Task: estimate the DFT (r2SCAN) result for HfZrFe2Ir2Al2 (space group P-4m2).
Answer: K0 211 GPa

Q: What does DFT (r2SCAN) give for HfTiAsP (space group P-3m1)?
A: The plasma frequency is 2.75 eV, the r.m.s. Fermi speed is 4.13 ×10⁵ m/s, the electrical resistivity times electron MFP is 28.8 ×10⁻¹⁶ Ω m², the smallest intraband plasma frequency is 2.09 eV, the largest principal plasma frequency is 3.03 eV and the product of bulk resistivity and mean free path (ρ0λ) along the optimal axis is 24.3 ×10⁻¹⁶ Ω m².

Q: What does DFT (r2SCAN) give for HfMn4V (space group #160)?
A: The calculated Eg^SOC is 0.00 eV.

Q: What does r²SCAN+rVV10 give for Cl12Mg3Rb4Sn (space group #229)?
A: The Cl 3p-band center vs. VBM (occupied states) is -2.57 eV.